Computed values

B2 adsorbed on the Si-terminated CoSi2(111) surface / rev-vdW-DF2 (remark: this method missed its lab check) / E_f (vs. BH3(g), H2(g)): -1.19 eV
Mo(CH3C(O)CHC(CH2)O) fragment adsorbed on the (111) surface of molybdenum / RPBE//rev-vdW-DF2 (remark: the same calculation in rev-vdW-DF2 missed its lab check) / ΔE_form (ref. Mo(s), CH4(g), H2O(g), H2(g)): 5.13 eV